{"formula": "bare Rh(111)", "case": "reaction NH2* → NH* + H* (ligand's decomposition on a metal; following NH3 → NH2* + H), 0.99 nm² cell", "xc": "r2SCAN+rVV10", "remark": "r2SCAN+rVV10's magnetism here may be an artefact", "N-H distance at the transition state (a bond that the reaction breaks) [Å]": 1.41, "lower bound on the transition state's imaginary frequency [cm-1]": 1131}